{"compound": "Ga2PN", "space_group": "P-4m2", "method": "vdW-DF2", "formation energy referenced to the F-43m phases of GaP and GaN [meV atom⁻¹]": 214.6}